D019 WCo$_{3}$ | HSE06 | electronic DOS in a window of about ±0.2 eV centered on the Fermi energy: 0.248 states/eV per atom | spin polarization P close to the Fermi level: -18.77 % | maximum local spin moment: 1.180 μB
BaRh$_{3}$B$_{2}$ (#191), +1% (0001) biaxial strain | mBEEF | electronic DOS in a window of about ±0.2 eV centered on the Fermi energy: 0.278 states/eV per atom | ΔE vs. the undeformed cell: 3.161 meV per atom | avg. in-plane stress (+ = tension): 3.746 GPa
δ-Pd$_{2}$Al$_{3}$, pressurized to 4.5 GPa | PBEsol | electronic DOS in a window of about ±0.2 eV centered on the Fermi energy: 0.228 states/eV per atom
Zn$_{3}$Al (#194) | r²SCAN+SOC | electronic DOS in a window of about ±0.2 eV centered on the Fermi energy: 0.281 states/eV per atom
CaCo2SiSb (I4mm), +2.4% biaxial strain in the (001) plane | PBEsol | electronic DOS in a window of about ±0.2 eV centered on the Fermi energy: 0.775 states/eV per atom | ΔE vs. the undeformed cell: 9.208 meV per atom | avg. in-plane stress (+ = tension): 3.478 GPa
BiAuOSe (#67), lattice fixed to that of YAuOSe | rMS-RPBEl | electronic DOS in a window of about ±0.2 eV centered on the Fermi energy: 0.029 states/eV per atom
CrB3 (R-3m) | PBEsol (remark: doubtful: the average over energy may be far from the value at the Fermi level itself, and can even change the other way) | electronic DOS in a window of about ±0.2 eV centered on the Fermi energy: 0.207 states/eV per atom
TaMo$_{2}$N (#12), lattice fixed to that of TaV$_{2}$N | r²SCAN | electronic DOS in a window of about ±0.2 eV centered on the Fermi energy: 0.472 states/eV per atom | mean Fermi speed: 5.846 10⁵ m/s
BaAu$_{2}$PbTe$_{4}$ (#23), lattice fixed to that of BaAu$_{2}$GeTe$_{4}$ | HSE06 | electronic DOS in a window of about ±0.2 eV centered on the Fermi energy: 0.041 states/eV per atom
RhGe$_{2}$ (#225) | OFR2 | electronic DOS in a window of about ±0.2 eV centered on the Fermi energy: 0.399 states/eV per atom | mean Fermi speed: 7.361 10⁵ m/s
Nb6Cr (C2/m), -0.5% uniaxial strain along [100] | optB86b-vdW | electronic DOS in a window of about ±0.2 eV centered on the Fermi energy: 1.265 states/eV per atom
Cr3Ge (Pm-3n), -4.5% biaxial strain in the (111) plane | SCAN | electronic DOS in a window of about ±0.2 eV centered on the Fermi energy: 0.711 states/eV per atom
TaWSe$_{3}$Te (#156), +1.5% shear, axes [0001] and [1$\bar{1}$00] | HSE06+D3(BJ) | electronic DOS in a window of about ±0.2 eV centered on the Fermi energy: 0.430 states/eV per atom | ΔE vs. the undeformed cell: 0.332 meV per atom | stress in shear: 0.352 GPa
WMn$_{2}$Pt (#123) | PBEsol | electronic DOS in a window of about ±0.2 eV centered on the Fermi energy: 0.779 states/eV per atom | mean Fermi speed: 3.804 10⁵ m/s | spin polarization P close to the Fermi level: -33.29 % | maximum local spin moment: 1.143 μB
Mo$_{3}$N$_{2}$ (#166) | PBEsol | electronic DOS in a window of about ±0.2 eV centered on the Fermi energy: 0.548 states/eV per atom | modulus of rigidity (Hill average): 160.3 GPa | E$_{VRH}$: 416.9 GPa | single-crystal elastic constant C11: 561.9 GPa | single-crystal elastic constant C12: 245.6 GPa | single-crystal elastic constant C13: 205.1 GPa
PtAsTe (#31) | PBEsol | electronic DOS in a window of about ±0.2 eV centered on the Fermi energy: 0.514 states/eV per atom | modulus of rigidity (Hill average): 32.80 GPa | E$_{VRH}$: 90.08 GPa | Voigt-Reuss-Hill Poisson ratio ν$_{VRH}$: 0.373 | polycrystalline longitudinal elastic wave velocity v$_{l}$: 4.014 km/s | polycrystalline shear wave velocity: 1.806 km/s
TiRhNi$_{2}$ (#139), pressurized to 4.5 GPa | r²SCAN+SOC | electronic DOS in a window of about ±0.2 eV centered on the Fermi energy: 0.664 states/eV per atom | maximum local spin moment: 0.483 μB | largest magnitude of the atomic orbital moment μ$_{L}$: 0.036 μB
ZrAuInSn (#47) | MS1 | electronic DOS in a window of about ±0.2 eV centered on the Fermi energy: 0.372 states/eV per atom | mean Fermi speed: 6.403 10⁵ m/s
hexagonal Mn$_{3}$Ge, -1.5% axial strain in the [0001] direction | HSE06 | electronic DOS in a window of about ±0.2 eV centered on the Fermi energy: 0.490 states/eV per atom | spin polarization P close to the Fermi level: -55.28 % | maximum local spin moment: 4.261 μB | ΔE vs. the undeformed cell: 1.299 meV per atom | σ (uniaxial, tension positive): -1.526 GPa [measured: unstrained Mn3Ge (D0_19, P63/mmc): ordered moment 2.4 μB (for Mn, 77 K, composition Mn3.4Ge)]
YAu (#63) | LDA | electronic DOS in a window of about ±0.2 eV centered on the Fermi energy: 0.674 states/eV per atom | mean Fermi speed: 3.801 10⁵ m/s
Co4ZrTaSi4 (Cmmm) | HSE06 | electronic DOS in a window of about ±0.2 eV centered on the Fermi energy: 0.290 states/eV per atom
W2V2CN3 (Cmmm) | HSE06 | electronic DOS in a window of about ±0.2 eV centered on the Fermi energy: 0.500 states/eV per atom
1T-VS$_{2}$, +2.25% shear, axes [11$\bar{2}$0] and [0001] | r²SCAN | electronic DOS in a window of about ±0.2 eV centered on the Fermi energy: 0.337 states/eV per atom | mean Fermi speed: 1.500 10⁵ m/s | spin polarization P close to the Fermi level: 69.45 % | maximum local spin moment: 1.093 μB
Ti$_{5}$Mo (#164) | LDA | electronic DOS in a window of about ±0.2 eV centered on the Fermi energy: 1.707 states/eV per atom
ScHfAg$_{4}$ (#123) | AM05 | electronic DOS in a window of about ±0.2 eV centered on the Fermi energy: 0.454 states/eV per atom
TiAg$_{2}$In (#10) | LDA | electronic DOS in a window of about ±0.2 eV centered on the Fermi energy: 0.648 states/eV per atom | mean Fermi speed: 3.491 10⁵ m/s
Nb$_{3}$In (#223), pressurized to 6 GPa | SG4 | electronic DOS in a window of about ±0.2 eV centered on the Fermi energy: 1.499 states/eV per atom
SrYAl$_{4}$ (#216) | r²SCAN | electronic DOS in a window of about ±0.2 eV centered on the Fermi energy: 0.542 states/eV per atom
Pt$_{2}$Ge (#139) | HSE06 | electronic DOS in a window of about ±0.2 eV centered on the Fermi energy: 0.217 states/eV per atom | mean Fermi speed: 12.50 10⁵ m/s
Y$_{5}$RuAl$_{4}$ (#123), lattice fixed to that of Sc$_{5}$RuAl$_{4}$ | AM05 | electronic DOS in a window of about ±0.2 eV centered on the Fermi energy: 0.280 states/eV per atom
CaMgAgY (#216) | r²SCAN | electronic DOS in a window of about ±0.2 eV centered on the Fermi energy: 0.741 states/eV per atom | mean Fermi speed: 4.523 10⁵ m/s
MoB (I41/amd), +0.75% shear strain between [110] and [001] | PBEsol | electronic DOS in a window of about ±0.2 eV centered on the Fermi energy: 0.333 states/eV per atom | ΔE vs. the undeformed cell: 0.406 meV per atom | stress in shear: 1.705 GPa